{"formula": "tetragonal BaMn2As2O", "sg": "P4/mmm", "case": "neutral hydrogen in an interstitial position, 24-atom cell", "xc": "PBEsol+DMFT", "largest persistent d-electron local moment in the paramagnet [μB]": 3.705, "maximum equal-time d-shell moment [μB]": 3.860}
{"formula": "tetragonal Ta5W3", "sg": "P4/mmm", "case": "lead dopant on a tantalum site (site 3 of 3), 1 in 20", "xc": "r2SCAN meta-GGA", "substitution energy E_sub [eV]": 2.2}
{"formula": "Hf4GePN2", "sg": "P-6m2", "case": "(11-20) surface, 8.2 Å film", "xc": "HSE06 hybrid DFT", "D(E) averaged from about 0.2 eV below to about 0.2 eV above EF [states/eV per atom]": 0.358}
{"formula": "orthorhombic CaTiO3", "sg": "Pnma", "xc": "DD-r2SCANH", "calculated width of the largest electronic gap close to EF [eV]": 4.315, "calculated ε(lowest unoccupied) − ε(highest occupied) [eV]": 4.315, "measured": "band gap = 3.56 eV (perovskite)"}
{"formula": "orthorhombic MgSiN2", "sg": "Pna21", "case": "hafnium dopant on a magnesium site, 1 in 8", "xc": "DFT-LDA", "remark": "doubtful: the moment doesn't fit the electron count, so bands are partly filled on this k-mesh", "total magnetization of the cell [μB]": 1.846, "largest local magnetic moment (spin contribution) [μB]": 0.842}
{"formula": "hexagonal SrIrZn2", "sg": "P63/mmc", "xc": "SevenNet-l3i5 (machine-learned potential)", "remark": "without LO-TO splitting", "top zone-centre optical mode [1/cm]": 204}
{"formula": "YPdBC", "case": "thin film exposing the (100) face, about 9 Å thick (on the ordered crystal's own axes)", "xc": "HSE06 hybrid DFT", "D(E) averaged from about 0.2 eV below to about 0.2 eV above EF [states/eV per atom]": 0.165}
{"formula": "tetragonal TiNbPdZn", "sg": "P4mm", "xc": "MVS", "D(E) averaged from about 0.2 eV below to about 0.2 eV above EF [states/eV per atom]": 0.783, "mean carrier speed at the Fermi energy [10⁵ m/s]": 2.605}
{"formula": "La2AgAl7", "sg": "P-4m2", "xc": "sX-LDA", "D(E) averaged from about 0.4 eV below to about 0.4 eV above EF [states/eV per atom]": 0.324}
{"formula": "cubic MgTaRuCo", "sg": "F-43m", "case": "rhodium dopant on a cobalt site, 1 in 8", "xc": "HSE06 hybrid DFT", "substitution energy E_sub [eV]": -1.8}
{"formula": "Sc6RuCo", "sg": "I4/mmm", "case": "(100) surface, 4.4 Å film", "xc": "DFT (PBEsol)", "electron work function [eV]": 3.3}
{"formula": "trigonal MgCd3Zn2Se6", "sg": "P3m1", "case": "neutral selenium vacancy defect (site 3 of 6), 48-atom cell", "xc": "MN15", "calculated width of the largest electronic gap close to EF [eV]": 2.796, "calculated ε(lowest unoccupied) − ε(highest occupied) [eV]": 2.796}